- In3GaTeSe3 (Pm): PBEsol+D3 calculated E_gap 0.27 eV
- PdAg4Cd2In (R-3m), at 1.5 gigapascals: GGA-PBE calculated E_gap 0.00 eV
- GaBNAs (P3m1), constrained to the GaBNP lattice: rev-vdW-DF2 calculated E_gap 0.00 eV
- SbBr3 (R-3): GW (G0W0 from PBE) calculated E_gap 3.37 eV
- CoAgCuAl (I-4m2), -1% isotropic strain within the (001) plane: GGA-PBEsol calculated E_gap 0.00 eV
- Cd2PCl (P3m1): SCAN calculated E_gap 0.00 eV
- SiGe (P6_3/mmc), -1.2% [11-20] uniaxial strain: LAK calculated E_gap 0.89 eV; vs experimental value: Si0.5Ge0.5 (alloy, amorphous): optical gap = 1.43 eV (film, hydrogenated a-Si,Ge:H, about 50 at.% Ge, magnetron sputtered, Tauc plot)
- HfSiSe (P4/nmm), -2% biaxial strain in the (001) plane: HSE calculated E_gap 0.00 eV
- cubic ZrO2: HSE06@PBE calculated E_gap 5.43 eV; vs experimental value: band gap = 5.7 eV (cubic)
- ThReB4 (Cmmm): GGA-PBEsol calculated E_gap 0.00 eV
- Pb2YInSe5 (Cmc21): GGA-PBEsol calculated E_gap 1.26 eV
- α-GaN, at 7.5 gigapascals: PBE0@PBE calculated E_gap 3.91 eV; vs experimental value: GaN (wurtzite, P63mc) at ambient pressure: band gap = 3.44 eV (300 K)